Calculated properties

rev-vdW-DF2//r2SCAN+rVV10 run on Ru (0001), bare, reaction C11H19O2* + H2 → Hthd + H* at a full inhibitor layer of 2,2,6,6-tetramethyl-3,5-heptanedione (enol) (bound by Hthd → C11H19O2* + ½ H2; 1.9 per nm²), 1.57 nm² cell (remark: r2SCAN+rVV10 missed its lab check on layers' densities and losses; a barrierless path may exist) finished: activation barrier (from the adsorbed state) = 0.52 eV, transition-state energy (relative to the separated reactants) = 0.04 eV, largest barrier from a minimum on the path itself = 0.74 eV
rev-vdW-DF2//r2SCAN+rVV10 run on a-Si3N4 with 4.3 F/nm² and 4.3 NH/nm², reaction Hf(OtBu)4 → Hf(OtBu)3* + OtBu* (opening one of the surface's Si-N bonds; Hf(OtBu)4 = tetrakis(tert-butoxo)hafnium), 1.16 nm² cell (remark: r2SCAN+rVV10 missed its lab check on barriers; a higher saddle may lie on the way; crowded by its periodic images; its edge-sharing tetrahedra may be unusually reactive; one patch of a glass that a learned potential made; the slab has a lower form) finished: activation barrier (from the adsorbed state) = 0.65 eV, transition-state energy (relative to the separated reactants) = -0.44 eV
r2SCAN+rVV10 run on amorphous HfO2 surface bearing 6.7 OH groups per nm², reaction C2H5S* + H2O → EtSH + OH* at a full inhibitor layer of ethanethiol (bound by EtSH + OH* → C2H5S* + H2O; 3.3 per nm²), 1.19 nm² cell (remark: this method missed its lab check on layers' densities and losses; one patch of a glass that a learned potential made; the reference surface relaxed to a lower form; the saddle may be that of another motion) finished: activation barrier (from the adsorbed state) = 0.69 eV, transition-state energy (relative to the separated reactants) = -0.04 eV
optB88-vdW//r2SCAN+rVV10 run on Mo (110), bare, reaction MoCl5 → MoCl5* (between the inhibitors) at a full inhibitor layer of hexanethiol (bound by HexSH → C6H13S* + ½ H2; 5.9 per nm²), less one molecule per cell,, 1.54 nm² cell (remark: not checked against measurements; the adsorbed precursor is ionized, so this holds only at about one per cell; the inhibitors move aside, over an unknown barrier; the reference layer relaxed to a lower form; the top may be a constrained point on the way into the layer) finished: activation barrier (from the adsorbed state) = 0.66 eV
optB88-vdW//r2SCAN+rVV10 run on bare TaN(100), cubic phase, distorted, reaction HfCp(OMe)3 → C8H13HfO3* + H* (by C-H scission, with the H going to the surface's N; HfCp(OMe)3 = (cyclopentadienyl)trimethoxohafnium), 1.54 nm² cell (remark: r2SCAN+rVV10 missed its lab check on barriers; its electronic state is in doubt; the ideal slab's distortion is peculiar to this cell) finished: activation barrier (from the adsorbed state) = 1.42 eV
r2SCAN+rVV10 run on model SiOCH: methylated a-SiO2, 2.8 Si-CH3 nm⁻², 1.4 OH nm⁻², reaction O-[C3H9Si]* + Cu(hfac)2 → O-Cu(hfac)* + [C3H9Si]hfac (Cu(hfac)2 = bis(hexafluoroacetylacetonato)copper) at a full inhibitor layer of (dimethylamino)trimethylsilane (bound by SiMe3(NMe2) + H* → SiC3H9* + C2H7N; 0.7 per nm²), 1.45 nm² cell (remark: not checked against measurements; an unconfirmed saddle; crowded by its periodic images; one patch of a glass that a learned potential made; the slab may have a lower form) finished: activation barrier (from the adsorbed state) = 1.97 eV
RPBE//r2SCAN+rVV10 run on Cu (100), bare, reaction C5H14NSi* → CH2* + C4H12NSi* at a full inhibitor layer of (dimethylamino)trimethylsilane (bound by SiMe3(NMe2) → SiC5H14N* + ½ H2; 2.0 per nm²), 1.01 nm² cell (remark: r2SCAN+rVV10 missed its lab check on layers' densities and losses; an unconfirmed saddle) finished: activation barrier = 1.18 eV
optB88-vdW//r2SCAN+rVV10 run on (111)-oriented TiN terminated by a full monolayer of NH instead of the next plane of nitrogen, reaction N-H* + Ru(dmbd)(CO)3 → N-Ru(CO)3(dmbd·H)* (Ru(dmbd)(CO)3 = tricarbonyl(2,3-dimethylbutadiene)ruthenium), 0.93 nm² cell (remark: r2SCAN+rVV10 missed its lab check on barriers; a structure isn't fully relaxed; crowded by its periodic images; the path was followed in a higher electronic state) finished: activation barrier (from the adsorbed state) = 2.06 eV, transition-state energy (relative to the separated reactants) = 1.29 eV
r2SCAN+rVV10 run on amorphous MoO3 with 4.1 OH per nm² (a model of molybdenum's native oxide), carrying the product of O-H* + Ru(EtCp)(dmpd) → O-Ru(EtCp)* + Hdmpd, reaction Ru(EtCp)* + H2 → RuH(EtCp)* + H* (with that H on an atom that held the fragment), 1.46 nm² cell (remark: not checked against measurements; from a constrained structure, not a true saddle; one patch of a glass that a learned potential made; the precursor's own reaction is doubtful) finished: activation barrier (from the adsorbed state) = 0.71 eV, transition-state energy (relative to the separated reactants) = 0.63 eV
rev-vdW-DF2//r2SCAN+rVV10 run on Ru(EtCp)(dmpd)-exposed amorphous Ta2O5 (4.7 OH·nm⁻²) carrying O-Ru(EtCp)* from reaction with O-H*, with Hdmpd released, reaction Ru(EtCp)* + H2 → RuH(EtCp)* + H* (with that H on an atom that held the fragment), 1.27 nm² cell (remark: not checked against measurements; a bond of the adsorbed molecule is much longer than in the gas; one patch of a glass that a learned potential made; the precursor's own reaction is doubtful; the slab has a lower form) finished: activation barrier (from the adsorbed state) = 1.18 eV
r2SCAN+rVV10 run on Si0.5Ge0.5(100)(2×1) at 1 ML H coverage (one H on each dimer atom), reaction PH2(tBu) → PH(tBu)* + H* (PH2(tBu) = (tert-butyl)phosphine), 1.22 nm² cell (remark: this method missed its lab check on barriers; one random arrangement of the alloy) finished: activation barrier (from the adsorbed state) = 0.86 eV, transition-state energy (relative to the separated reactants) = 0.51 eV
optB88-vdW//r2SCAN+rVV10 run on Si(100)-(2×1):NH2,H (one pair per dimer, NH2 confined to one side of the dimer row), reaction Si-H* + HfCl4 → Si-HfCl3* + HCl, 1.18 nm² cell (remark: r2SCAN+rVV10 missed its lab check on barriers) finished: activation barrier (from the adsorbed state) = 2.19 eV, transition-state energy (relative to the separated reactants) = 0.42 eV